Simulation summary

Fe4Co2PtNi (C2/m); EAM (force field); bulk modulus: 157 GPa
FeCoPd4 (Pnma); PBE; lattice constant a: 10.84 Å; lattice constant b: 3.878 Å; lattice constant c: 8.109 Å
SnS2 (stannic sulfide) (I-42d), (001) in-plane biaxial strain of -1.2%; SevenNet-0 (machine-learned potential); volume: 30.5 Å³ per atom
ScLuAl2O6 (R3); MACE-MPA-0 (machine-learned potential); volume: 10.6 Å³ per atom
TiRuIr2O8 (Cmm2); SevenNet-0 (machine-learned potential) (remark: without LO-TO splitting); highest zone-center phonon: 669 cm⁻¹
Si4Ge2As3P3, free-standing 2D crystal; HSE06@PBE; calculated band gap: 2.34 eV
ZrNF (zirconium nitride fluoride) (F-43m); PBEsol; shear modulus (Hill average): 72.17 GPa; Young's modulus (Hill average): 194.7 GPa; elastic constant C12: 103.3 GPa; elastic constant C44: 37.72 GPa; Poisson's ratio (Hill average): 0.349
Li5AgO2S (P4/mmm), [100] axis strained uniaxially by +1.5%; r²SCAN (remark: doubtful); electron effective mass: 0.80 electron masses
LaTaO4 (lanthanum orthotantalate) (P2/c), [001] axis strained uniaxially by -1%; r²SCAN; electron effective mass: 1.59 electron masses
MgInCH (P4/mmm); SevenNet-l3i5 (machine-learned potential); elastic constant C44: 33.76 GPa
Cd2TeS (P4/mmm); PBEsol; density of states within about 0.2 eV of the Fermi level: 0.226 states/eV per atom; mean Fermi velocity: 5.075 10⁵ m/s; shear modulus (Hill average): 31.95 GPa; Young's modulus (Hill average): 83.02 GPa; elastic constant C11: 108.4 GPa; elastic constant C12: 63.08 GPa
Cs2Pb2Cl3Br3 (Cm), (100) in-plane biaxial strain of +0.8%; LDA; longest distance from Cl to its first shell of neighbours: 2.845 Å; strain normal to the (100) plane: -0.917 %